First-principles data

AlLaH6 in R-3m, neutral La-site vacancy (V_La), 64-atom host supercell by PBE (remark: doubtful: the moment doesn't fit the electron count, so bands are partly filled on this k-mesh) -> net spin magnetization integrated over the cell 1.516 Bohr magnetons, maximum local spin moment 0.038 Bohr magnetons
Sc2Pb2Se5 in P-3m1, Se-site Cl (Cl_Se) (next to 3 Sc), site fraction 1/20 by rev-vdW-DF2 (remark: doubtful) -> net spin magnetization integrated over the cell 0.333 Bohr magnetons, maximum local spin moment 0.013 Bohr magnetons
ordered Ta0.5Nb0.5Co2 in F-43m, neutral antisite Nb on the Ta sublattice (Nb_Ta), 24-atom host supercell by PBE (remark: doubtful) -> net spin magnetization integrated over the cell 3.637 Bohr magnetons
zinc-blende InP in F-43m, neutral In-on-P antisite, 32-atom cell by LDA (remark: doubtful: the moment doesn't fit the electron count, so bands are partly filled on this k-mesh) -> net spin magnetization integrated over the cell 0.827 Bohr magnetons, maximum local spin moment 0.220 Bohr magnetons
sinoite (Si2N2O), neutral N-site vacancy (V_N), 30-atom host supercell by r2SCAN+D3(BJ) -> net spin magnetization integrated over the cell 1 Bohr magnetons, maximum local spin moment 0.055 Bohr magnetons
Na3As-type Na3P, P-site Ge (Ge_P), site fraction 1/6 by PBEsol -> net spin magnetization integrated over the cell 1 Bohr magnetons, maximum local spin moment 0.116 Bohr magnetons
TiSiO4 in I-4m2, neutral native Ti interstitial (Ti_i), biaxial ε∥ = -1.5%, (001) plane in the ordered lattice's basis, cell size 24 atoms by PBE -> net spin magnetization integrated over the cell 2 Bohr magnetons
Al2MgH8, Al-site Cd (Cd_Al) in a sheet, site fraction 1/8 by PBE (remark: doubtful) -> net spin magnetization integrated over the cell 1 Bohr magnetons
Zn5CdS3Se3 in P3m1, neutral Zn-site vacancy (V_Zn) (site 3 of 5), 36-atom host supercell by PBEsol -> net spin magnetization integrated over the cell 0.100 Bohr magnetons, maximum local spin moment 0.020 Bohr magnetons
SnTiSe4 in P3m1, Se-site Cl (Cl_Se) (site 3 of 4), site fraction 1/16 by LDA (remark: doubtful) -> net spin magnetization integrated over the cell 0.481 Bohr magnetons, maximum local spin moment 0.113 Bohr magnetons
ordered Sn0.5Ge2.5N4 in Pm, neutral Ge-site vacancy (V_Ge) (site 1 of 5), 28-atom host supercell by r2SCAN -> net spin magnetization integrated over the cell 4 Bohr magnetons, maximum local spin moment 0.726 Bohr magnetons
Cd4SSeTe2 in R3m, As substituting for Te (site 2 of 2), 1 in 8 by PBE (remark: doubtful: the moment doesn't fit the electron count, so bands are partly filled on this k-mesh) -> net spin magnetization integrated over the cell 0.557 Bohr magnetons, maximum local spin moment 0.091 Bohr magnetons
Rb5CuSe3 in P31m, Sb substituting for Se, 1 in 9 by r2SCAN+D4 -> net spin magnetization integrated over the cell 1 Bohr magnetons, maximum local spin moment 0.172 Bohr magnetons
BiSbSeTe2, Sb-site Sn (Sn_Sb) in a sheet, site fraction 1/4 by PBE (remark: doubtful: the moment doesn't fit the electron count, so bands are partly filled on this k-mesh) -> net spin magnetization integrated over the cell 0.707 Bohr magnetons, maximum local spin moment 0.111 Bohr magnetons
β-BiI in C2/m, I-site Te (Te_I) (site 2 of 2), site fraction 1/12 by PBE+D3(BJ) (remark: doubtful: the moment doesn't fit the electron count, so bands are partly filled on this k-mesh) -> net spin magnetization integrated over the cell 0.500 Bohr magnetons, maximum local spin moment 0.148 Bohr magnetons
SiC in I-4m2, B substituting for C, under +1% of biaxial strain in the (001) plane, 1 in 27 by vdW-DF-cx (remark: doubtful) -> net spin magnetization integrated over the cell 0.000 Bohr magnetons, maximum local spin moment 0.000 Bohr magnetons